DFT-LDA run on AuSiSn₂Sr [I4mm] finished: calculated VBM–CBM gap = 0.00 eV
hybrid DFT (HSE06) run on C₂N₂Nb₃Zr [P4/mmm], constrained to the TiNb₃C₂N₂ lattice finished: calculated VBM–CBM gap = 0.00 eV
LDA (VWN) run on Se₆Sn₂Zr [R3̄] finished: calculated VBM–CBM gap = 0.00 eV
hybrid DFT (HSE06) run on CuSnSr [P6₃/mmc], constrained to the SrCuGe lattice finished: calculated VBM–CBM gap = 0.00 eV